Computed values

At the LAK on r²SCAN geometries level, an O atom (bonded to 3 In and 1 Ga; 3.13 Å from the defect) at interstitial H (charge -1; as H on metal; nearest metals Zn at 1.7 Å, Ga at 1.7 Å, Ga at 3.1 Å, In at 3.4 Å and In at 3.4 Å) in amorphous-phase InGaZnO4 (remark: such values missed their lab check; a learned potential made the glass; usually not the lowest form at this charge; includes a lasting rearrangement of the glass; the sign means little, as η is near 1) shows an oxygen-17 quadrupolar coupling C_Q of -3.68 MHz.